{"formula": "the intermediate in the aqueous cleavage of the Si-Si bond of Si(OH)-Si at a corner of a ten-atom cage cut from silicon and capped with H, as on a (111) face (a cluster model of silicon) by OH⁻", "case": "3 further explicit waters, etchant at 1 mol/L, direct path with no adduct; at this point: with the bond broken and a new group on the center", "xc": "B3LYP-D4/C-PCM", "Si-Si distance (bond to the leaving group) [Å]": 4.095}
{"formula": "first intermediate in the aqueous cleavage of the Si-Si bond of Si(SiH3)2(OH)-SiH3 (a cluster model of silicon) by OH⁻ with N(CH3)4⁺", "case": "3 further explicit waters, etchant at 1 mol/L, its parts already together, associative path; at this point: adduct", "xc": "B3LYP-D4/C-PCM", "Si-Si distance (bond to the leaving group) [Å]": 2.510}
{"formula": "first transition state in the aqueous cleavage of the Si-Si bond of SiF2-Si on an edge of a ten-atom cage cut from silicon and capped with H, as on a (100) face (a cluster model of silicon) by water", "case": "3 further explicit waters, in pure water, associative path; at this point: Si-O forms and H transfer", "xc": "B3LYP-D4/C-PCM", "Si-Si distance (bond to the leaving group) [Å]": 2.367, "magnitude of the imaginary frequency [cm-1]": 357, "Si-O distance (forming bond) [Å]": 1.865, "angle between the forming bond and the bond to the leaving group [degrees]": 93}
{"formula": "first intermediate in the aqueous cleavage of the Si-Si bond of Si(OH)3-SiH3 (a cluster model of silicon) by OH⁻", "case": "6 further explicit waters, etchant at 1 mol/L, associative path; at this point: adduct", "xc": "B3LYP-D4/C-PCM", "Si-Si distance (bond to the leaving group) [Å]": 2.363}
{"formula": "the second transition state in the aqueous cleavage of the Si-Si bond of SiH(SiH3)(OH)-SiH3 (a cluster model of silicon) by HF", "case": "3 further explicit waters, etchant at 1 mol/L, associative path; at this point: Si-Si breaks and 2 H transfers", "xc": "B3LYP-D4/C-PCM", "Si-Si distance (bond to the leaving group) [Å]": 3.514, "magnitude of the imaginary frequency [cm-1]": 84}
{"formula": "SiCl(CH3)3 + Si2H6 → CH3SiCl(CH3)SiH3 + SiH3CH3 (silylation, gas phase)", "xc": "ωB97X-D3(BJ)", "Si-Si distance (new bond in the first product) [Å]": 2.33, "Si-Si Mayer bond order (new bond in the first product)": 0.93, "Hirshfeld charge on the Si at the reaction site in the first product [e]": 0.29, "Si-C distance (new bond in the second product) [Å]": 1.87, "Si-C Mayer bond order (new bond in the second product)": 1.10, "Hirshfeld charge on the Si in the second product [e]": 0.31}
{"formula": "third transition state in the aqueous cleavage of the Si-Si bond of Si(OH)2F-SiH3 (a cluster model of silicon) by F⁻", "case": "3 further explicit waters, etchant at 1 mol/L, associative path; at this point: H transfer", "xc": "B3LYP-D4/C-PCM", "Si-Si distance (bond to the leaving group) [Å]": 4.052, "magnitude of the imaginary frequency [cm-1]": 714}
{"formula": "the first transition state in the aqueous cleavage of the Si-Si bond of Si(SiH3)2F-SiH3 (a cluster model of silicon) by water", "case": "3 further explicit waters, in pure water, associative path; at this point: Si-O forms and 2 H transfers", "xc": "B3LYP-D4/C-PCM", "Si-Si distance (bond to the leaving group) [Å]": 2.351, "magnitude of the imaginary frequency [cm-1]": 375, "Si-O distance (forming bond) [Å]": 1.881, "angle between the forming bond and the bond to the leaving group [degrees]": 92}
{"formula": "the second intermediate in the aqueous oxidation of the Si-Si bond of SiH(OH)-Si on an edge of a ten-atom cage cut from silicon and capped with H, as on a (100) face (a cluster model of silicon) by H2O2", "case": "3 further explicit waters, etchant at 1 mol/L, multistep oxidation; at this point: adduct", "xc": "B3LYP-D4/C-PCM", "Si-Si distance (bond to the leaving group) [Å]": 2.455}
{"formula": "the gas-phase oxidative addition IrCl(CO)3 + Si2H6 → Ir(SiH3)2Cl(CO)3", "xc": "ωB97X-D3(BJ)", "Si-Si distance (broken bond, in the product) [Å]": 3.32, "Si-Si Mayer bond order (broken bond, in the product)": 0.07, "Ir-Si distance (shorter new bond in the product) [Å]": 2.39, "Ir-Si Mayer bond order (shorter new bond in the product)": 0.77, "Ir-Si distance (longer new bond in the product) [Å]": 2.43, "Ir-Si Mayer bond order (longer new bond in the product)": 0.67}
{"formula": "transition state in the aqueous cleavage of the Si-Si bond of Si(OH)3-SiH3 (a cluster model of silicon) by HF", "case": "no further explicit waters, etchant at 1 mol/L, direct path with no adduct; at this point: Si-F forms, Si-Si breaks and H transfer", "xc": "B3LYP-D4/C-PCM", "Si-Si distance (bond to the leaving group) [Å]": 2.616, "magnitude of the imaginary frequency [cm-1]": 1109, "Si-F distance (forming bond) [Å]": 2.354, "angle between the forming bond and the bond to the leaving group [degrees]": 75}
{"formula": "first transition state in the aqueous oxidation of the Si-Si bond of SiH2-SiH2 in the ring SiH2(SiH2)3 (a cluster model of amorphous silicon) by HO2⁻", "case": "3 further explicit waters, etchant at 1 mol/L, multistep oxidation; at this point: Si-O forms", "xc": "B3LYP-D4/C-PCM", "Si-Si distance (bond to the leaving group) [Å]": 2.363, "magnitude of the imaginary frequency [cm-1]": 76}
{"formula": "second transition state in the aqueous cleavage of the Si-Si bond of Si(SiH3)2(OH)-SiH3 (a cluster model of silicon) by water", "case": "4 further explicit waters, in pure water, associative path; at this point: H transfer", "xc": "B3LYP-D4/C-PCM", "Si-Si distance (bond to the leaving group) [Å]": 2.537, "magnitude of the imaginary frequency [cm-1]": 586}
{"formula": "transition state of the gas-phase oxidative addition Ru(tmm)(CO)2 + Si2H6 → Ru(SiH3)2(tmm)(CO)2", "case": "singlet path; tmm: trimethylenemethane", "xc": "ωB97X-D3(BJ)", "Si-Si distance (breaking bond) [Å]": 2.36, "Si-Si Mayer bond order (breaking bond)": 0.86, "Ru-Si distance (shorter forming bond) [Å]": 2.83, "Ru-Si Mayer bond order (shorter forming bond)": 0.25, "Ru-Si distance (longer forming bond) [Å]": 3.04, "Ru-Si Mayer bond order (longer forming bond)": 0.16}
{"formula": "aqueous SiHF-Si on an edge of a ten-atom cage cut from silicon and capped with H, as on a (100) face", "case": "before the bond indicated by the dash is attacked", "xc": "B3LYP-D4/C-PCM", "Si-Si distance (bond to the leaving group) [Å]": 2.346}
{"formula": "first transition state in the aqueous oxidation of the Si-Si bond of Si(OH)-Si under the dimer of a nine-atom cage cut from Si(100) and capped with H (a cluster model of silicon) by H2O2", "case": "3 further explicit waters, etchant at 1 mol/L, multistep oxidation; at this point: Si-O forms and H transfer", "xc": "B3LYP-D4/C-PCM", "Si-Si distance (bond to the leaving group) [Å]": 2.453, "magnitude of the imaginary frequency [cm-1]": 237, "Si-O distance (forming bond) [Å]": 2.019, "angle between the forming bond and the bond to the leaving group [degrees]": 177}
{"formula": "the first intermediate in the aqueous cleavage of the Si-Si bond of Si(OH)2-Si on an edge of a ten-atom cage cut from silicon and capped with H, as on a (100) face (a cluster model of silicon) by F⁻", "case": "3 further explicit waters, etchant at 1 mol/L, associative path; at this point: adduct", "xc": "B3LYP-D4/C-PCM", "Si-Si distance (bond to the leaving group) [Å]": 2.457, "Si-F distance (new bond) [Å]": 1.803, "angle between the new bond and the bond to the leaving group [degrees]": 172}
{"formula": "second transition state in the aqueous cleavage of the Si-Si bond of Si(SiH3)(OH)2-SiH3 (a cluster model of silicon) by water (helped by NH3)", "case": "3 further explicit waters, etchant at 1 mol/L, associative path; at this point: Si-Si breaks and H transfer", "xc": "B3LYP-D4/C-PCM", "Si-Si distance (bond to the leaving group) [Å]": 2.985, "magnitude of the imaginary frequency [cm-1]": 109}
{"formula": "transition state in the aqueous cleavage of the Si-Si bond of SiH2(SiH3)-SiH3 (a cluster model of silicon) by water (helped by H3PO4)", "case": "3 further explicit waters, etchant at 1 mol/L, direct path with no adduct; at this point: Si-O forms, Si-Si breaks and 3 H transfers", "xc": "B3LYP-D4/C-PCM", "Si-Si distance (bond to the leaving group) [Å]": 2.926, "magnitude of the imaginary frequency [cm-1]": 71, "Si-O distance (forming bond) [Å]": 1.765, "angle between the forming bond and the bond to the leaving group [degrees]": 175}
{"formula": "gaseous Si(SiH3)Cl⁺", "case": "doublet, cation of: chloro(silyl)silicon", "xc": "ωB97X-D3(BJ)", "Si-Si distance [Å]": 2.445, "Si-Cl distance (center to ligand) [Å]": 1.975, "Cl-Si-Si angle (at the central atom) [degrees]": 111}
{"formula": "aqueous SiH-Si across the dimer of a nine-atom cage cut from Si(100) and capped with H", "case": "before any attack on the bond shown by the dash", "xc": "B3LYP-D4/C-PCM", "Si-Si distance (bond to the leaving group) [Å]": 2.376}
{"formula": "the transition state in the aqueous cleavage of the Si-Si bond of SiH2(SiH3)-SiH3 (a cluster model of silicon) by HF with H3O⁺", "case": "3 further explicit waters, etchant at 1 mol/L, its parts already together, direct path with no adduct; at this point: Si-F forms, Si-Si breaks and 3 H transfers", "xc": "B3LYP-D4/C-PCM", "Si-Si distance (bond to the leaving group) [Å]": 3.020, "magnitude of the imaginary frequency [cm-1]": 132, "Si-F distance (forming bond) [Å]": 1.702, "angle between the forming bond and the bond to the leaving group [degrees]": 166}
{"formula": "first transition state in the aqueous cleavage of the Si-Si bond of SiH(SiH3)(OH)-SiH3 (a cluster model of silicon) by HF", "case": "3 further explicit waters, etchant at 1 mol/L, associative path; at this point: Si-F forms and 2 H transfers", "xc": "B3LYP-D4/C-PCM", "Si-Si distance (bond to the leaving group) [Å]": 2.345, "magnitude of the imaginary frequency [cm-1]": 453, "Si-F distance (forming bond) [Å]": 2.070, "angle between the forming bond and the bond to the leaving group [degrees]": 83}
{"formula": "first transition state in the aqueous oxidation of the Si-Si bond of SiH(GeH3)(SiH3)-SiH3 (a cluster model of SiGe) by HO2⁻", "case": "3 further explicit waters, etchant at 1 mol/L, multistep oxidation; at this point: Si-O forms", "xc": "B3LYP-D4/C-PCM", "remark": "the vibrations don't confirm a saddle", "Si-Si distance (bond to the leaving group) [Å]": 2.341, "magnitude of the imaginary frequency [cm-1]": 21}